ZrHF3* → ZrF3* + H* on the Al-terminated D0₂₃ ZrAl3(110) surface; rev-vdW-DF2; Zr-H separation at the saddle point for the dissociating bond 2.82 Å; magnitude of the TS imaginary frequency with the slab atoms held fixed 398 cm⁻¹; q_Bader(ads) at the TS -1.38 e; ΔE_ZPE‡ for the forward reaction -0.07 eV